Calculations on VMoO5(OH) (P-1) with the RPA on parting layers (on PBEsol's orbitals, with r2SCAN+D4's spacing and relaxation) yield an E_exf (RPA) of 20.3 meV/Å^2.

With the RPA on parting layers (on PBEsol's orbitals, with r2SCAN+D4's spacing and relaxation), we obtain for CuGaAlO3(OH) (Pmn21) an E_exf (RPA) of 72.5 meV/Å^2.

With the RPA on parting layers (on PBEsol's orbitals, with r2SCAN+rVV10's spacing and relaxation), we obtain for vanadium antimonate (C2/c) an E_exf (RPA) of 30.1 meV/Å^2.

Calculations on Si2S3Cl2 (C2/m) with the RPA on parting layers (on PBEsol's orbitals, with optB86b-vdW's spacing and relaxation) yield an E_exf (RPA) of 8.8 meV/Å^2.

With the RPA on parting layers (on PBEsol's orbitals, with r2SCAN+rVV10's spacing and relaxation), we obtain for Si(HPO4)2 (P1) an E_exf (RPA) of 28.3 meV/Å^2.

Calculations on VO2F·H2O (Pc) with the RPA on parting layers (on PBEsol's orbitals, with r2SCAN+rVV10's spacing and relaxation) yield an E_exf (RPA) of 33.3 meV/Å^2.

Calculations on NaSnP (R3m) with the RPA on parting layers (on PBEsol's orbitals, with r2SCAN+rVV10's spacing and relaxation) yield an E_exf (RPA) of 64.3 meV/Å^2.

With the RPA on parting layers (on PBEsol's orbitals, with r2SCAN+rVV10's spacing and relaxation), we obtain for AlO(OH) (R3m) an E_exf (RPA) of 119.2 meV/Å^2.

Calculations on CuAl2O3(OH) (Pmn21) with the RPA on parting layers (on PBEsol's orbitals, with r2SCAN+D4's spacing and relaxation) yield an E_exf (RPA) of 85.6 meV/Å^2.

With the RPA on parting layers (on PBEsol's orbitals, with r2SCAN+rVV10's spacing and relaxation), we obtain for Bi2O2(C4O4) (C2/m) an E_exf (RPA) of 28.0 meV/Å^2.

With the RPA on parting layers (on PBEsol's orbitals, with r2SCAN+D4's spacing and relaxation), we obtain for GaSiTe (P63mc) an E_exf (RPA) of 14.0 meV/Å^2.

With the RPA on parting layers (on PBEsol's orbitals, with r2SCAN+rVV10's spacing and relaxation), we obtain for TlSbO3 (P6322) an E_exf (RPA) of 10.7 meV/Å^2.